- FePtNi2 [No. 187]: AM05 DOS near EF (about ±0.2 eV) 1.078 states/eV per atom, mean Fermi velocity ⟨vF⟩ 2.919 10⁵ m/s, electron spin polarization in an energy window around EF -63.77 %, largest on-site spin moment 2.660 μB